Computed values

Within PBE, a freestanding sheet of tin monosulfide (keeping the SnSe lattice) (remark: doubtful: a control may not isolate what it is meant to, or may not be quite as described) is found to have an electron affinity of 3.4 eV.
A freestanding sheet of ordered AlSe0.5S0.5 was studied in revPBE, where its electron affinity equals 3.7 eV.